Relaxed structures from a DFT study of Al on Ge's site at the perfect screw dislocation in Ge (Fd-3m)

They can include metastable forms and reference structures, such as a clean host or a free molecule. Learned potentials proposed many of the starting structures, and made any amorphous part.

The defect in the dipole's cell (AlGe575, charge +1), relaxed in r2SCAN:
576
Lattice="21.2816 -19.7002 2.0054 20.7081 19.7002 -2.014 0 0 16.0607" pbc="T T T"
Ge 30.175 10.25 -0.998
Ge 27.839 9.478 -0.775
Ge 13.863 6.901 -0.663
Ge 13.869 9.361 -0.73
Ge 25.526 6.195 -0.565
Ge 16.186 10.204 -0.591
Ge 23.175 10.286 -0.573
Ge 16.186 12.667 -0.556
Ge 25.487 13.592 -0.611
Ge 18.552 6.139 -0.494
Ge 20.867 6.982 -0.484
Ge 20.857 9.445 -0.531
Ge 23.166 12.75 -0.522
Ge 18.499 13.509 -0.482
Ge 18.585 3.679 -0.343
Ge 18.476 15.97 -0.341
Ge 20.78 16.825 -0.32
Ge 20.716 19.283 -0.058
Ge 16.445 0.378 -0.031
Ge 40.807 0.406 -0.002
Ge 14.186 -0.474 0.05
Ge 5.834 0.475 0.083
Ge 30.087 0.553 0.275
Ge 25.757 -3.659 0.413
Ge 14.113 -2.939 0.38
Ge 5.712 2.924 0.373
Ge 36.056 3.607 0.402
Ge 28.075 -2.815 0.555
Al 33.747 2.74 0.566
Ge 8.044 3.674 0.629
Ge 11.832 -3.876 0.671
Ge 8.042 6.153 0.732
Ge 11.826 -6.297 0.754
Ge 30.462 -6.972 0.869
Ge 31.361 6.961 0.891
Ge 10.358 9.419 1.008
Ge 31.359 9.423 0.958
Ge 9.47 -6.989 1.087
Ge 10.357 6.952 1.089
Ge 32.777 -6.17 1.225
Ge 29.003 6.272 1.218
Ge 12.695 10.19 1.232
Ge 32.776 -3.691 1.323
Ge 28.998 3.85 1.299
Ge 26.679 10.289 1.284
Ge 26.673 12.758 1.344
Ge 7.062 -2.773 1.437
Ge 12.748 2.799 1.402
Ge 15.048 6.106 1.393
Ge 17.36 9.402 1.434
Ge 24.351 9.473 1.417
Ge 15.012 13.48 1.44
Ge 15.067 3.642 1.549
Ge 22.043 6.17 1.532
Ge 17.368 6.94 1.487
Ge 24.36 7.011 1.454
Ge 19.677 10.243 1.475
Ge 19.667 12.705 1.521
Ge 21.981 13.548 1.51
Ge 4.747 -3.638 1.559
Ge 35.108 -2.937 1.585
Ge 26.716 2.921 1.588
Ge 10.751 -0.567 1.677
Ge 19.761 2.859 1.699
Ge 22.068 3.707 1.676
Ge 21.949 16.007 1.658
Ge 34.97 -0.483 1.839
Ge 26.644 0.457 1.915
Ge 17.54 -0.451 2.037
Ge 24.385 -0.394 1.996
Ge 2.289 0.443 1.984
Ge 12.968 0.37 1.966
Ge 19.843 0.402 1.984
Ge 37.291 0.381 1.979
Ge 6.97 -0.338 2.113
Ge 20.039 -16.836 2.277
Ge 22.343 -15.982 2.296
Ge 22.241 -3.693 2.307
Ge 17.595 -2.911 2.284
Ge 37.27 2.837 2.349
Ge 22.32 -13.522 2.439
Ge 19.959 -6.994 2.447
Ge 15.286 -3.755 2.389
Ge 24.547 -2.841 2.351
Ge 4.542 3.745 2.386
Ge 17.654 -12.759 2.484
Ge 24.634 -12.681 2.513
Ge 17.654 -10.298 2.539
Ge 24.635 -10.219 2.549
Ge 19.969 -9.455 2.492
Ge 15.3 -6.215 2.532
Ge 22.273 -6.152 2.456
Ge 15.352 -13.629 2.581
Ge 26.958 -6.918 2.622
Ge 10.622 -2.893 2.618
Ge 12.986 -9.503 2.743
Ge 26.951 -9.376 2.687
Ge 12.987 -7.051 2.748
Ge 29.314 -3.65 2.691
Ge 32.522 3.637 2.652
Ge 29.295 -6.124 2.814
Ge 9.197 3.009 2.763
Ge 32.534 6.095 2.834
Ge 30.106 0.607 2.928
Ge 9.099 0.6 3.047
Ge 30.178 10.264 3.022
Ge 33.981 -7.056 3.23
Ge 8.299 -6.13 3.164
Ge 30.197 3.017 3.241
Ge 11.545 6.114 3.167
Ge 8.311 -3.655 3.283
Ge 11.549 3.642 3.314
Ge 27.85 7.016 3.287
Ge 13.862 9.396 3.292
Ge 27.846 9.478 3.273
Ge 31.625 -2.888 3.352
Ge 13.869 6.929 3.359
Ge 16.187 10.211 3.426
Ge 23.172 10.277 3.439
Ge 25.483 13.579 3.391
Ge 18.545 6.131 3.518
Ge 25.526 6.201 3.46
Ge 20.862 6.975 3.528
Ge 20.853 9.437 3.481
Ge 16.18 12.672 3.46
Ge 23.164 12.74 3.49
Ge 18.493 13.516 3.535
Ge 36.282 -3.76 3.586
Ge 3.543 -2.834 3.626
Ge 16.261 2.818 3.615
Ge 25.546 3.741 3.591
Ge 38.586 -2.91 3.687
Ge 23.24 2.896 3.707
Ge 18.573 3.668 3.667
Ge 18.47 15.979 3.678
Ge 20.774 16.829 3.699
Ge 38.531 -0.448 3.929
Ge 27.982 -0.338 3.866
Ge 3.377 -0.389 3.982
Ge 21.008 -0.418 4.023
Ge 16.307 0.369 3.992
Ge 23.292 0.44 3.992
Ge 33.972 0.385 3.995
Ge 40.832 0.404 3.985
Ge 20.692 19.284 3.985
Ge 13.986 -0.489 4.1
Ge 5.635 0.463 4.064
Ge 23.521 -16.803 4.277
Ge 18.871 -16.029 4.327
Ge 18.766 -3.728 4.308
Ge 21.073 -2.875 4.284
Ge 31.761 -0.563 4.293
Ge 18.79 -6.189 4.448
Ge 25.749 -3.637 4.424
Ge 14.11 -2.939 4.393
Ge 5.709 2.926 4.39
Ge 36.057 3.637 4.421
Ge 18.835 -13.565 4.469
Ge 25.806 -13.498 4.523
Ge 21.149 -12.718 4.457
Ge 21.144 -10.255 4.502
Ge 23.462 -9.412 4.542
Ge 16.476 -7.03 4.527
Ge 23.457 -6.949 4.488
Ge 28.065 -2.774 4.54
Ge 14.159 -12.802 4.627
Ge 16.477 -9.493 4.561
Ge 25.776 -6.105 4.584
Ge 11.776 -3.689 4.648
Ge 33.724 2.817 4.575
Ge 28.127 -12.683 4.696
Ge 14.163 -10.343 4.701
Ge 28.129 -10.226 4.71
Ge 7.988 3.862 4.684
Ge 11.781 -6.17 4.754
Ge 7.998 6.282 4.763
Ge 30.467 -6.985 4.889
Ge 31.357 6.96 4.892
Ge 30.458 -9.446 4.964
Ge 10.363 9.429 5.024
Ge 31.353 9.422 4.972
Ge 9.464 -6.969 5.113
Ge 10.353 6.968 5.098
Ge 32.821 -6.296 5.223
Ge 29.043 6.152 5.25
Ge 32.832 -3.875 5.3
Ge 12.692 10.209 5.276
Ge 26.66 10.315 5.298
Ge 7.073 -2.814 5.418
Ge 12.76 2.759 5.449
Ge 29.038 3.671 5.356
Ge 15.047 6.089 5.405
Ge 17.362 9.397 5.447
Ge 24.344 9.473 5.434
Ge 26.656 12.772 5.364
Ge 22.034 6.173 5.546
Ge 17.367 6.932 5.502
Ge 24.35 7.011 5.471
Ge 19.679 10.241 5.488
Ge 19.672 12.705 5.531
Ge 15.013 13.484 5.462
Ge 21.988 13.551 5.521
Ge 4.754 -3.659 5.559
Ge 35.11 -2.936 5.591
Ge 26.709 2.923 5.61
Ge 15.076 3.62 5.568
Ge 9.067 0.552 5.69
Ge 19.753 2.861 5.71
Ge 22.06 3.713 5.688
Ge 21.96 16.014 5.668
Ge 35.182 -0.47 5.914
Ge 26.84 0.473 5.895
Ge 17.536 -0.455 6.003
Ge 6.852 -0.386 5.978
Ge 24.519 -0.386 6.004
Ge 19.82 0.403 5.972
Ge 37.441 0.376 6.001
Ge 12.848 0.324 6.13
Ge 2.284 0.44 6.052
Ge 20.056 -16.841 6.293
Ge 22.357 -15.991 6.311
Ge 22.252 -3.684 6.327
Ge 17.586 -2.912 6.29
Ge 15.281 -3.759 6.407
Ge 24.564 -2.834 6.377
Ge 37.271 2.821 6.361
Ge 4.542 3.745 6.401
Ge 22.328 -13.529 6.452
Ge 17.655 -12.759 6.5
Ge 24.641 -12.686 6.528
Ge 19.969 -9.453 6.51
Ge 19.963 -6.99 6.466
Ge 15.299 -6.22 6.538
Ge 22.279 -6.146 6.473
Ge 15.337 -13.6 6.603
Ge 17.652 -10.296 6.555
Ge 24.635 -10.227 6.563
Ge 26.953 -6.947 6.63
Ge 9.197 2.876 6.63
Ge 12.979 -9.501 6.726
Ge 26.959 -9.412 6.696
Ge 12.978 -7.039 6.712
Ge 29.274 -3.66 6.675
Ge 32.514 3.633 6.716
Ge 29.276 -6.131 6.821
Ge 10.624 -3.022 6.78
Ge 32.522 6.11 6.838
Ge 31.723 -0.613 6.937
Ge 30.173 10.256 7.034
Ge 10.719 -0.611 7.064
Ge 8.278 -6.126 7.19
Ge 31.625 -3.023 7.223
Ge 11.526 6.108 7.174
Ge 33.975 -7.033 7.295
Ge 8.272 -3.656 7.332
Ge 11.508 3.635 7.296
Ge 27.838 7.03 7.254
Ge 13.87 9.36 7.299
Ge 27.837 9.482 7.258
Ge 30.2 2.877 7.384
Ge 13.864 6.901 7.366
Ge 16.187 10.202 7.437
Ge 25.487 13.592 7.419
Ge 18.552 6.139 7.536
Ge 25.524 6.197 7.468
Ge 20.866 6.982 7.546
Ge 20.856 9.445 7.499
Ge 23.174 10.287 7.457
Ge 16.186 12.665 7.471
Ge 23.166 12.751 7.509
Ge 18.499 13.508 7.548
Ge 36.277 -3.756 7.598
Ge 3.565 -2.838 7.631
Ge 16.278 2.826 7.641
Ge 25.537 3.737 7.613
Ge 38.58 -2.909 7.712
Ge 23.229 2.895 7.714
Ge 18.584 3.679 7.686
Ge 18.476 15.97 7.69
Ge 20.781 16.825 7.709
Ge 33.852 0.323 7.871
Ge 38.528 -0.454 8.003
Ge 3.518 -0.389 8.004
Ge 20.984 -0.418 8.011
Ge 27.858 -0.387 8.03
Ge 16.445 0.378 7.999
Ge 23.287 0.436 7.959
Ge 40.809 0.406 8.028
Ge 20.717 19.281 7.973
Ge 14.187 -0.474 8.081
Ge 5.835 0.475 8.112
Ge 23.519 -16.802 8.306
Ge 18.868 -16.023 8.328
Ge 18.758 -3.723 8.32
Ge 21.064 -2.874 8.295
Ge 30.074 0.55 8.318
Ge 25.756 -3.659 8.443
Ge 14.113 -2.939 8.41
Ge 5.715 2.924 8.404
Ge 36.071 3.617 8.434
Ge 18.84 -13.563 8.481
Ge 25.808 -13.497 8.547
Ge 21.152 -12.719 8.467
Ge 21.144 -10.258 8.515
Ge 16.466 -7.029 8.543
Ge 23.455 -6.956 8.504
Ge 18.782 -6.187 8.463
Ge 16.472 -9.493 8.578
Ge 23.461 -9.416 8.555
Ge 25.774 -6.122 8.596
Ge 28.075 -2.816 8.588
Ge 33.756 2.756 8.563
Ge 14.148 -12.782 8.651
Ge 14.146 -10.311 8.715
Ge 11.832 -3.876 8.702
Ge 8.046 3.674 8.659
Ge 28.121 -12.662 8.763
Ge 28.126 -10.209 8.756
Ge 11.825 -6.297 8.784
Ge 8.043 6.152 8.762
Ge 30.463 -6.97 8.899
Ge 31.355 6.967 8.917
Ge 30.462 -9.437 8.98
Ge 10.358 9.419 9.038
Ge 31.358 9.43 8.989
Ge 9.469 -6.984 9.119
Ge 10.357 6.952 9.119
Ge 28.999 6.276 9.25
Ge 32.778 -6.17 9.254
Ge 28.996 3.855 9.333
Ge 12.695 10.189 9.261
Ge 26.677 10.291 9.316
Ge 32.777 -3.691 9.357
Ge 12.748 2.799 9.433
Ge 15.047 6.106 9.423
Ge 24.349 9.475 9.448
Ge 26.673 12.761 9.375
Ge 7.062 -2.771 9.467
Ge 17.367 6.94 9.517
Ge 24.358 7.013 9.485
Ge 17.36 9.403 9.464
Ge 19.676 10.243 9.505
Ge 15.013 13.476 9.466
Ge 21.98 13.548 9.54
Ge 4.748 -3.638 9.589
Ge 35.108 -2.938 9.611
Ge 26.713 2.921 9.621
Ge 15.067 3.642 9.579
Ge 22.041 6.171 9.562
Ge 19.667 12.705 9.552
Ge 10.751 -0.566 9.708
Ge 19.759 2.859 9.73
Ge 22.065 3.708 9.707
Ge 21.949 16.007 9.689
Ge 34.981 -0.488 9.908
Ge 26.641 0.456 9.947
Ge 24.382 -0.395 10.027
Ge 2.289 0.442 10.013
Ge 12.968 0.37 9.996
Ge 19.842 0.403 10.015
Ge 37.3 0.373 10.014
Ge 17.54 -0.451 10.068
Ge 6.97 -0.336 10.143
Ge 20.037 -16.838 10.308
Ge 22.342 -15.982 10.326
Ge 22.24 -3.695 10.337
Ge 17.595 -2.911 10.315
Ge 15.286 -3.754 10.419
Ge 24.546 -2.842 10.382
Ge 37.253 2.822 10.398
Ge 4.543 3.744 10.415
Ge 22.32 -13.522 10.469
Ge 17.653 -12.769 10.514
Ge 24.634 -12.681 10.543
Ge 19.965 -9.461 10.522
Ge 19.957 -6.998 10.477
Ge 22.27 -6.154 10.486
Ge 15.333 -13.612 10.61
Ge 17.647 -10.304 10.569
Ge 24.634 -10.22 10.579
Ge 15.3 -6.215 10.563
Ge 10.622 -2.892 10.648
Ge 26.95 -9.377 10.717
Ge 26.957 -6.92 10.652
Ge 29.313 -3.654 10.722
Ge 32.557 3.632 10.695
Ge 12.986 -9.501 10.774
Ge 12.987 -7.048 10.778
Ge 29.294 -6.126 10.844
Ge 9.197 3.01 10.794
Ge 32.545 6.104 10.847
Ge 30.108 0.59 10.964
Ge 9.099 0.601 11.078
Ge 30.175 10.271 11.05
Ge 8.297 -6.124 11.195
Ge 11.545 6.115 11.198
Ge 33.98 -7.058 11.259
Ge 8.31 -3.651 11.313
Ge 30.204 3 11.254
Ge 11.549 3.643 11.345
Ge 27.849 7.018 11.321
Ge 13.862 9.397 11.323
Ge 27.845 9.48 11.303
Ge 31.624 -2.895 11.386
Ge 13.869 6.93 11.389
Ge 25.482 13.581 11.422
Ge 18.544 6.132 11.548
Ge 25.525 6.202 11.489
Ge 20.852 9.438 11.512
Ge 16.187 10.212 11.456
Ge 23.171 10.279 11.47
Ge 16.179 12.674 11.49
Ge 23.163 12.741 11.521
Ge 36.283 -3.767 11.612
Ge 16.26 2.819 11.646
Ge 25.542 3.742 11.621
Ge 20.861 6.975 11.558
Ge 18.493 13.516 11.566
Ge 38.586 -2.911 11.717
Ge 3.543 -2.833 11.656
Ge 23.236 2.896 11.736
Ge 18.572 3.669 11.698
Ge 18.468 15.979 11.71
Ge 20.773 16.829 11.73
Ge 27.978 -0.342 11.899
Ge 38.533 -0.451 11.97
Ge 3.377 -0.389 12.013
Ge 16.307 0.37 12.022
Ge 23.292 0.44 12.023
Ge 33.969 0.369 12.044
Ge 40.833 0.403 12.015
Ge 20.692 19.284 12.017
Ge 13.986 -0.488 12.131
Ge 21.008 -0.418 12.053
Ge 5.634 0.463 12.094
Ge 23.522 -16.804 12.306
Ge 18.766 -3.728 12.339
Ge 21.073 -2.876 12.315
Ge 31.757 -0.578 12.339
Ge 18.858 -16.031 12.35
Ge 14.11 -2.939 12.424
Ge 5.709 2.926 12.42
Ge 18.831 -13.567 12.502
Ge 21.146 -12.72 12.487
Ge 21.141 -10.257 12.532
Ge 23.455 -6.951 12.519
Ge 18.791 -6.19 12.479
Ge 25.747 -3.64 12.454
Ge 36.062 3.632 12.472
Ge 25.806 -13.499 12.553
Ge 16.479 -9.493 12.593
Ge 23.459 -9.415 12.572
Ge 16.476 -7.029 12.558
Ge 25.774 -6.108 12.614
Ge 28.063 -2.78 12.572
Ge 33.736 2.798 12.62
Ge 14.166 -12.795 12.668
Ge 28.126 -12.684 12.726
Ge 14.164 -10.336 12.734
Ge 28.127 -10.228 12.741
Ge 11.776 -3.688 12.678
Ge 7.988 3.862 12.715
Ge 11.781 -6.169 12.785
Ge 7.998 6.282 12.794
Ge 30.465 -6.988 12.92
Ge 31.36 6.959 12.92
Ge 30.456 -9.448 12.994
Ge 31.353 9.422 12.993
Ge 9.463 -6.964 13.142
Ge 10.353 6.968 13.129
Ge 10.362 9.429 13.054
Ge 32.82 -6.303 13.252
Ge 32.832 -3.885 13.331
Ge 29.047 6.146 13.277
Ge 12.691 10.208 13.307
Ge 26.66 10.315 13.329
Ge 7.072 -2.813 13.449
Ge 29.05 3.665 13.386
Ge 15.046 6.09 13.436
Ge 26.656 12.772 13.394
Ge 12.76 2.76 13.481
Ge 17.366 6.934 13.533
Ge 24.35 7.011 13.501
Ge 17.361 9.399 13.478
Ge 24.344 9.473 13.464
Ge 19.679 10.241 13.519
Ge 15.013 13.483 13.494
Ge 4.753 -3.658 13.59
Ge 35.114 -2.953 13.616
Ge 26.713 2.922 13.633
Ge 15.076 3.621 13.599
Ge 22.034 6.174 13.576
Ge 19.672 12.706 13.562
Ge 21.988 13.552 13.552
Ge 9.066 0.552 13.72
Ge 19.753 2.861 13.74
Ge 22.059 3.713 13.718
Ge 21.959 16.014 13.699
Ge 26.842 0.473 13.929
Ge 17.536 -0.455 14.033
Ge 35.186 -0.499 13.954
Ge 6.851 -0.386 14.008
Ge 24.521 -0.386 14.035
Ge 19.82 0.403 14.003
Ge 37.435 0.38 14.034
Ge 2.284 0.439 14.082
Ge 12.848 0.324 14.161
Ge 20.052 -16.842 14.317
Ge 22.353 -15.992 14.335
Ge 17.587 -2.912 14.32
Ge 15.281 -3.759 14.437
Ge 22.252 -3.684 14.357
Ge 24.565 -2.834 14.408
Ge 37.283 2.827 14.415
Ge 4.539 3.744 14.43
Ge 22.326 -13.531 14.482
Ge 17.653 -12.761 14.535
Ge 19.968 -9.454 14.541
Ge 19.963 -6.991 14.497
Ge 22.279 -6.146 14.504
Ge 15.336 -13.604 14.644
Ge 24.639 -12.689 14.557
Ge 17.652 -10.297 14.588
Ge 24.632 -10.231 14.593
Ge 15.3 -6.22 14.569
Ge 26.955 -9.418 14.726
Ge 12.978 -7.039 14.743
Ge 26.948 -6.954 14.66
Ge 29.266 -3.674 14.705
Ge 9.196 2.877 14.661
Ge 12.98 -9.501 14.761
Ge 10.624 -3.021 14.81
Ge 32.536 3.636 14.755
Ge 29.268 -6.141 14.852
Ge 32.515 6.1 14.862
Ge 31.738 -0.643 14.976
Ge 10.719 -0.611 15.094
Ge 8.278 -6.125 15.221
Ge 31.612 -3.043 15.249
Ge 11.525 6.108 15.205
Ge 33.974 -7.034 15.327
Ge 11.507 3.635 15.327
Ge 27.842 7.026 15.284
Ge 8.272 -3.655 15.362
Ge 30.218 2.886 15.409
Ge 36.276 -3.758 15.631
Ge 25.54 3.736 15.64
Ge 38.579 -2.907 15.743
Ge 3.564 -2.837 15.662
Ge 16.279 2.826 15.672
Ge 23.231 2.895 15.742
Ge 33.851 0.345 15.849
Ge 38.526 -0.452 16.034
Ge 3.517 -0.388 16.035
Ge 20.985 -0.418 16.041
Ge 23.288 0.436 15.989
Ge 27.867 -0.384 16.061
Ge 23.514 -16.802 16.334
Ge 18.758 -3.723 16.35
Ge 21.065 -2.874 16.325
Ge 18.873 -16.025 16.353
Ge 18.841 -13.564 16.515
Ge 21.152 -12.719 16.497
Ge 21.145 -10.258 16.546
Ge 23.455 -6.956 16.535
Ge 18.782 -6.186 16.493
Ge 25.807 -13.497 16.578
Ge 16.472 -9.492 16.61
Ge 23.461 -9.417 16.585
Ge 16.467 -7.029 16.574
Ge 25.774 -6.122 16.627
Ge 14.145 -12.789 16.694
Ge 14.148 -10.317 16.748
Ge 28.12 -12.663 16.793
Ge 28.125 -10.21 16.786
Ge 30.461 -9.438 17.011
